When Al₆NbTa in C2/m is calculated with SevenNet-0 (machine-learned potential), the energy of formation is -0.37 eV per atom.